DFT results

We ran PBE+U on EuPd₃In₃ in #59 and found that its volume is 22.2 Å³ per atom.